First-principles data

DFT-PBE gives a neutral tin vacancy (6-fold site) in Hf3Sn3N8 (space group R-3m, #166) (28-atom cell, from the pure elements) (remark: doubtful: it includes the strain energy of another functional's geometry) a formation energy E_f of 5.9 eV.

PBE+D3(BJ) gives a neutral Mg vacancy in SrMgSe2 (space group R-3m) (under -1.5% of biaxial strain in the (0001) plane ({111} on the underlying cubic axes), 28-atom cell, from the pure elements) (remark: doubtful: it includes the strain energy of another functional's geometry) a formation energy E_f of 5.1 eV.

DFT (LDA) predicts that a neutral selenium-on-tellurium antisite (site 2 of 2) in ordered MoS0.5Se0.5Te (space group P3m1, #156) (24-atom cell, from the pure elements) (remark: doubtful: it includes the strain energy of another functional's geometry) has a formation energy E_f of -0.8 eV.

DFT (LDA) gives a neutral S-on-Se antisite (site 3 of 3) in In4Se3S (space group P3m1) (32-atom cell, from the pure elements) (remark: doubtful: it includes the strain energy of another functional's geometry) a formation energy E_f of -0.2 eV.

PBE+D3 gives neutral interstitial lead in PbSi4C5 (space group R3m, #160) (30-atom cell, from the pure elements) (remark: doubtful: it includes the strain energy of another functional's geometry) a formation energy E_f of 9.7 eV.

PET-OMat-S (machine-learned potential) gives a neutral Sn-on-Si antisite (next to 1 Si and 3 Sn) in Sn3Si5 (space group P-43m) (32-atom cell, Sn-rich) a formation energy E_f of 0.4 eV.

PET-OMat-S (machine-learned potential) predicts that a neutral indium vacancy in Sc2InN3 (space group C2/m, #12) (36-atom cell, from the pure elements) has a formation energy E_f of 4.2 eV.

TPSS predicts that a neutral nitrogen vacancy in NbZrCN (space group P4/mmm, #123) (32-atom cell, from the pure elements) (remark: doubtful: it includes the strain energy of another functional's geometry) has a formation energy E_f of 3.0 eV.

MS2 predicts that the neutral hydrogen interstitial in 2H-MoTe2 (space group P63/mmc, #194) (24-atom cell, Te-rich) (remark: doubtful: it includes the strain energy of another functional's geometry) has a formation energy E_f of 0.7 eV.

PET-OMat-S (machine-learned potential) gives a neutral germanium-on-aluminum antisite in NaAlGe (space group P4/nmm, #129) (24-atom cell, from the pure elements) a formation energy E_f of 0.5 eV.

DFT-PBEsol predicts that a neutral germanium-on-silicon antisite (4-fold site) in ordered Ge1.5Si1.5N4 (space group R-3m, #166) (28-atom cell, from the pure elements) has a formation energy E_f of 2.0 eV.

PW91 predicts that a neutral antimony-on-arsenic antisite in ordered InAs0.8Sb0.2 (space group I-4, #82) (30-atom cell, from the pure elements) (remark: doubtful: it includes the strain energy of another functional's geometry) has a formation energy E_f of 0.4 eV.

PET-OMat-S (machine-learned potential) gives a neutral Ni interstitial in PdNiSi2 (space group P21/m) (32-atom cell, from the pure elements) a formation energy E_f of -0.1 eV.

DFT-PBEsol predicts that a neutral P-on-Ga antisite in GaAl2P3 (space group P3m1) (24-atom cell, from the pure elements) has a formation energy E_f of 2.5 eV.

PET-OMAD-S (machine-learned potential) predicts that a neutral silicon vacancy (site 1 of 3) in ordered Ge0.125Si0.875 (space group R3, #146) (32-atom cell, Si-rich) has a formation energy E_f of 1.4 eV.

DFT (LDA) gives a neutral zinc vacancy (site 4 of 4) in ordered Mg0.2Zn0.8S0.8Se0.2 (space group Cm, #8) (30-atom cell, from the pure elements) (remark: doubtful: it includes the strain energy of another functional's geometry) a formation energy E_f of 4.2 eV.